Computed values

non-crystalline In-Zn oxide of metal composition In:Zn = 5:1, O atom (bonded to 3 In and 1 Zn; 2.61 Å from the defect) at an O vacancy holding two H (charge 0; as two H on metals; the missing O was bonded to 4 In and 1 Zn; nearest metals Zn at 1.7 Å, In at 2.4 Å, In at 2.6 Å, In at 2.7 Å and In at 2.7 Å) | r²SCAN (remark: such values missed their lab check; a learned potential made the glass) | C_Q (e²qQ/h) of ¹⁷O: -2.58 MHz | quadrupole asymmetry parameter η: 0.89
non-crystalline Ga-Zn oxide of metal composition Ga:Zn = 2:1, O atom (bonded to 3 Ga and 1 Zn; to 2 Ga and 1 Zn without the defect; 2.88 Å from the defect) at an O vacancy holding one H (charge +1; as H on metal; the missing O was bonded to 2 Ga and 1 Zn; nearest metals Ga at 1.8 Å, Zn at 2.0 Å, Ga at 2.5 Å, Zn at 3.1 Å and Ga at 3.3 Å) | r²SCAN (remark: such values missed their lab check; a learned potential made the glass) | C_Q (e²qQ/h) of ¹⁷O: -2.38 MHz | quadrupole asymmetry parameter η: 0.87